When a Ga atom (neighbours O at 1.84, 1.84 and 1.90 Å; H at 1.58 Å; nearest metal In at 3.00 Å; 1.58 Å from the defect) at an O vacancy holding one H (charge -1; as H on metal; the missing O was bonded to 2 In and 1 Ga; nearest metals In at 1.4 Å, In at 1.8 Å, Ga at 2.3 Å, Zn at 3.4 Å and Zn at 3.4 Å) in a-InGaZnO (In:Ga:Zn = 1:3:2) is calculated with HSE06 ΔSCF on r2SCAN geometries (remark: not checked against measurements; a learned potential made the glass; metals trap two of the electrons, and in HSE06 such forms are almost never as stable as charge +1; without the cell's charged background, about 0.2 eV higher per unit of positive charge), the core-electron binding energy shift ΔCEBE of Ga 2p from the Ga mean in the defect-free film is -0.43 eV.
When O vacancy in the vicinity of the a-InGaZnO4/a-HfO2 interface (at a depth of 4.4 Å in amorphous HfO2 from interface 2, 3-fold coordinated by Hf, EF = E_VBM of a-InGaZnO4, relative to molecular O2) is calculated with DFT-HSE06 (remark: one site in one model; not converged with the cell's size; a lower structure may be missing; not checked against measurements), the formation energy (q = +2) is -2.12 eV.